DFT results

Q: What does r²SCAN+rVV10 give for the reaction WCl5 → WCl4* + Cl* (dissociative adsorption) on unpassivated Cu(111) surface (surface supercell of 0.88 nm²)?
A: The q_Bader of the reacting Cu atom at the TS is 0.15 e, the q_Bader of the reacting W atom at the TS is 1.61 e and the q_Bader of the reacting Cl atom at the TS is -0.56 e.

Task: estimate the r²SCAN+rVV10 result for the reaction Ru(EtCp)2 → C14H17Ru* + H* (by C-H scission, and then H2O leaves to the gas; Ru(EtCp)2 = bis(ethylcyclopentadienyl)ruthenium) at a full inhibitor layer of acetylacetone (enol) (bound by Hacac + OH* → C5H7O2* + H2O; 2.8 per nm²) on Cu2O(100) with 5.6×10¹⁴ cm⁻² bridging OH (copper native oxide model) (supercell area of 1.43 nm²).
Answer: Bader partial charge on the reacting Cu atom in the transition-state structure 0.61 e, Bader partial charge on the reacting O atom in the transition-state structure -1.20 e, Bader partial charge on the reacting C atom in the transition-state structure -0.41 e and Bader partial charge on the reacting H atom in the transition-state structure 0.39 e